- GaAl<sub>6</sub>N<sub>3</sub>P<sub>4</sub> in #160: hybrid DFT (HSE06) computed max. energy gap near E<sub>F</sub> 0.206 eV, computed energy gap between occupied and unoccupied states 0.206 eV
- NbAlC in P4/nmm, (110) surface, 4.4 Å film: DFT (r2SCAN) (remark: doubtful) N(E) within ~0.2 eV of E<sub>F</sub> 0.479 states/eV per atom
- Hf<sub>2</sub>Nb<sub>3</sub>C<sub>5</sub> in #12, point defect Ta<sub>Nb</sub> (site 1 of 2), 1 out of 9: r2SCAN+SOC (remark: doubtful: it includes the strain energy of another functional's geometry) energy of substitution -0.2 eV
- Sr<sub>2</sub>Ag<sub>2</sub>PBi in #156, (11-20) face, t<sub>film</sub> = 6.9 Å: HISS IP 4.3 eV
- La2OS2 in Ibam, Se substituting for O, 1 in 6: DD-RSH-CAM computed max. energy gap near E<sub>F</sub> 2.024 eV, computed energy gap between occupied and unoccupied states 2.024 eV
- VMo<sub>2</sub> in #63, (001) face, t<sub>film</sub> = 13.0 Å: DFT (PBEsol) computed electronic band gap 0.0 eV
- FeNbGe<sub>2</sub> in #129, (100) face, t<sub>film</sub> = 7.2 Å: v2-sregTM work function Φ 4.5 eV
- LiAgPb2Te2F2 in P-4m2: DFT (r2SCAN) average volume per atom 22 Å^3/atom
- Ba<sub>3</sub>Ga<sub>4</sub>Si<sub>2</sub> in #12, point defect Si<sub>i</sub><sup>0</sup>, periodic cell with 27 atoms: hybrid DFT (HSE06) N(E) within ~0.4 eV of E<sub>F</sub> 0.322 states/eV per atom
- La<sub>5</sub>GeSi<sub>2</sub> in #69, point defect Si<sub>Ge</sub><sup>0</sup>, periodic cell with 32 atoms: DFT (r2SCAN) average displacement of first-nearest-neighbor atoms away from the defect site -0.035 Å, largest displacement of a host atom 0.338 Å
- Ba2SrMgO in P4/mmm: HSE03 N(E) within ~0.4 eV of E<sub>F</sub> 0.697 states/eV per atom
- BaSnNb<sub>2</sub>O<sub>8</sub> in #2, point defect V<sub>Nb</sub><sup>0</sup>, 36-atom cell, chemical potentials of the pure elements: MACE-MPA-0 (machine-learned potential) formation energy E<sub>f</sub> 11.9 eV
- antiperovskite Ni<sub>3</sub>InN, point defect Zn<sub>In</sub>, 1 out of 8: optPBE-vdW N(E) within ~0.4 eV of E<sub>F</sub> 0.547 states/eV per atom
- Ba<sub>6</sub>S<sub>5</sub>Te in #12: hybrid DFT (HSE06) computed max. energy gap near E<sub>F</sub> 2.802 eV, computed energy gap between occupied and unoccupied states 2.802 eV
- CsNa<sub>2</sub>Ag<sub>3</sub>P<sub>2</sub> in #12: DFT (r2SCAN) (remark: doubtful: the cell may not be fully relaxed) a 9.981 Å, b lattice parameter 5.822 Å
- Sn3S4Se2 in C2/m, sheet, 1 layer: r2SCAN+D3(BJ) average nearest-neighbor distance 2.595 Å, separation of the outermost nuclei along the surface normal 3.249 Å, a 3.715 Å, b lattice parameter 19.25 Å
- Ti2V2SiC2 in C2/m: DFT-LDA N(E) within ~0.4 eV of E<sub>F</sub> 0.654 states/eV per atom
- InAl2NP2 in Imm2, neutral P vacancy, 30-atom cell, from the pure elements: DFT (r2SCAN) formation energy E<sub>f</sub> 3.8 eV
- RhCo in P-3m1, (10-10) surface, 6.8 Å film: DFT (r2SCAN) (remark: doubtful: this method may have relaxed the cell to another structure than the given one) magnetic moment 1.4 μB/atom
- TiVO<sub>4</sub> in #51: r2SCAN+D3(BJ)-ATM near-E<sub>F</sub> spin polarization 99.53 %, maximum site-projected spin moment 0.911 μB
- ordered FeNi<sub>5</sub>As<sub>0.5</sub>P<sub>0.5</sub> in #139: DFT (r2SCAN) formation energy -0.2 eV per atom
- TiMo in #59, (010) face, t<sub>film</sub> = 7.9 Å: hybrid DFT (HSE06) work function Φ 3.3 eV
- InAl<sub>2</sub>AsSb<sub>2</sub> in #44, (010) face, t<sub>film</sub> = 19.4 Å: DFT (PBEsol) electron affinity χ 4.3 eV
- VFeSb in #194, (11-20) face, t<sub>film</sub> = 8.7 Å: HSE12s (remark: doubtful: the result may owe much to the strain of another method's geometry) work function Φ 4.4 eV
- ordered In<sub>0.6</sub>Ga<sub>0.4</sub>P in #5, point defect Se<sub>P</sub> (site 1 of 3), 1 out of 15: PET-OMAD-S (machine-learned potential) energy of substitution -0.4 eV
- LaSeCl in #62, (100) face, t<sub>film</sub> = 7.5 Å: HISS IP 6.5 eV
- ordered BaPbHf<sub>1.5</sub>Zr<sub>0.5</sub>O<sub>6</sub> in #115: hybrid DFT (HSE06) (remark: doubtful) harmonic mean of the directional hole effective masses 1.517 m0
- ordered Sn<sub>0.25</sub>Ge<sub>0.25</sub>Si<sub>0.5</sub>Se<sub>2</sub> in #5, point defect V<sub>Sn</sub><sup>0</sup>, 48-atom cell, chemical potentials of the pure elements: r2SCAN+D3(BJ)-ATM formation energy E<sub>f</sub> 4.0 eV
- hexagonal niobium diboride, point defect Br<sub>B</sub>, 25% Br-doped: DFT (r2SCAN) a 3.221 Å, cell parameter along the c axis 4.522 Å, mean dopant–neighbour distance over the 3 closest atoms 2.688 Å, volumetric strain based on volume per atom 46.73 %
- Zn6InGa8 in R-3: DFT (PBEsol) a 8.010 Å, cell parameter along the c axis 14.10 Å, volumetric mass density 6.770 g cm⁻³, average nearest-neighbor distance 2.646 Å, minimum distance between any two atoms 2.611 Å
- In6GaP3Sb4 in Cm: DFT-LDA computed electronic band gap 0.0 eV
- Mg<sub>3</sub>Y<sub>3</sub>IrCuZn in #143, point defect C<sub>i</sub><sup>0</sup>, 27-atom cell, chemical potentials of the pure elements: DFT-LDA (remark: doubtful: it includes the strain energy of another functional's geometry) formation energy E<sub>f</sub> 0.6 eV